First-principles data

Calculations on Au2AgIn (P3m1) with PET-OMAD-S (machine-learned potential) (remark: without LO-TO splitting) yield a highest optical phonon frequency at Γ of 167 cm⁻¹.
Calculations on NiAgCu2 (No. 123) with MACE-MPA-0 (machine-learned potential) (remark: without LO-TO splitting) yield a highest optical phonon frequency at Γ of 220 cm⁻¹.
Calculations on YP (No. 225) with GGA-PBEsol (remark: without LO-TO splitting) yield a highest optical phonon frequency at Γ of 257 cm⁻¹.
With PET-OMAD-S (machine-learned potential), we obtain for rock-salt ZrC (No. 225) ((001) in-plane biaxial strain of +3%, no out-of-plane cell relaxation) (remark: without LO-TO splitting) a highest optical phonon frequency at Γ of 411 cm⁻¹. Experiment gives unstrained ZrC (Fm-3m) a zone-centre TO phonon of 13 THz (zone-centre optical mode, TO and LO not distinguished).
With r²SCAN, we obtain for L12 PdCu3 (No. 221) (-0.8% equibiaxial strain in (001)) (remark: without LO-TO splitting) a highest optical phonon frequency at Γ of 247 cm⁻¹.
Calculations on HfTiSi4 (No. 22) with GGA-PBEsol (remark: without LO-TO splitting) yield a highest optical phonon frequency at Γ of 406 cm⁻¹.
With GGA-PBE, we obtain for PbGaSiH (P3m1) (remark: without LO-TO splitting) a highest optical phonon frequency at Γ of 1162 cm⁻¹.
Calculations on hcp Cd (at a pressure of 3 GPa) with GGA-PBEsol (remark: without LO-TO splitting) yield a highest optical phonon frequency at Γ of 132 cm⁻¹.
With PET-OMat-S (machine-learned potential), we obtain for MgAl (No. 227) (remark: without LO-TO splitting) a highest optical phonon frequency at Γ of 261 cm⁻¹.
Calculations on InBNAs (No. 160) with PET-OMat-S (machine-learned potential) (remark: without LO-TO splitting) yield a highest optical phonon frequency at Γ of 812 cm⁻¹.
Calculations on ReSTe (No. 216) with PET-OMAD-S (machine-learned potential) (remark: without LO-TO splitting) yield a highest optical phonon frequency at Γ of 427 cm⁻¹.
Calculations on cubic ReO3 (No. 221) (-1.5% [110] uniaxial strain) with PET-OMAD-S (machine-learned potential) (remark: without LO-TO splitting) yield a highest optical phonon frequency at Γ of 738 cm⁻¹.
Calculations on Ca2N (No. 166) with GGA-PBEsol (remark: without LO-TO splitting) yield a highest optical phonon frequency at Γ of 408 cm⁻¹.
Calculations on Ba2HfO4 (No. 139) with GGA-PBEsol (remark: without LO-TO splitting) yield a highest optical phonon frequency at Γ of 545 cm⁻¹.
Calculations on AuZnAs (No. 216) with PET-OMat-S (machine-learned potential) (remark: without LO-TO splitting) yield a highest optical phonon frequency at Γ of 89 cm⁻¹.
With GGA-PBEsol, we obtain for In3NP2 (No. 156) (remark: without LO-TO splitting) a highest optical phonon frequency at Γ of 491 cm⁻¹.